DFT results

Ag substituting for Rh in Ir2RhGa4 in I4/mmm (1 in 4) was studied in HISS, where its density of states within about 0.4 eV of the Fermi level equals 0.299 states/eV per atom. Within N12, a (11-20)-oriented surface of ordered Zr0.5Ti0.5NiGe in R3m (slab thickness = 6.0 Å) is found to have a work function of 3.66 eV. A Cu_i^{0} center in Ta4CuTe4Se4 in I-4m2 (supercell size: 26 atoms) was studied in r2SCAN, where its density of states within about 0.4 eV of the Fermi level equals 0.511 states/eV per atom. A Va_Sb^{0} center (next to 4 Ga) in InGa4AlSb6 in P2 (supercell size: 24 atoms) was studied in r2SCAN (remark: doubtful), where its net spin moment of the cell equals 0.250 μB and its largest spin moment on one atom equals 0.023 μB. Within HSE06, a Va_Ag^{0} center in Cs4Ag2PBi in Amm2 (supercell size: 32 atoms) is found to have a calculated gap between filled and empty levels of 0.000 eV. A (101)-oriented surface of V8Cr in I4/mmm (slab thickness = 8.4 Å) was studied in HISS, where its calculated band gap equals 0.00 eV. A (110)-oriented surface of La2Rh2Au in Cmmm (slab thickness = 3.8 Å) was studied in WC, where its calculated band gap equals 0.00 eV. Within r2SCAN+D3(BJ), a nanosheet of C3NH5Br in P-1 (1L) (remark: doubtful) is found to have a mean electron mass of 2.20 m_e.